Computed values

According to r2SCAN on HSE06 geometries, the Nb_Zr–Cl_O complex in monoclinic ZrO₂ (#14) (charge state 0, S = 1, O site with 3 Zr neighbors at 2.09 Å on average, approximate C1 symmetry) has a net spin on all the Cl atoms of 0.05 electrons, a net spin on all the Nb atoms of 1.37 electrons, a net spin on all the O atoms of 0.40 electrons and a net spin on all the Zr atoms of 0.17 electrons. According to HSE, Se on Si's site next to interstitial Cl in diamond cubic Si (Fd-3m) (charge 0, spin 1/2, about Cs symmetry) (remark: probably depends on the cell's size; sensitive to the k-mesh) has a net spin on all the Cl atoms of 0.02 electrons, a net spin on all the Se atoms of 0.04 electrons and a net spin on all the Si atoms of 0.95 electrons.